DFT results

| compound | space group | system | theory | mean Li–N distance (defect Li to 4 N neighbours) [Å] | total spin magnetic moment [Bohr magnetons] |
|---|---|---|---|---|---|
| wurtzite GaN | P63mc | Fe on Ga's site next to Li on Ga's site, charge -2, Cs symmetry | r2SCAN meta-GGA | 2.029 | 5 |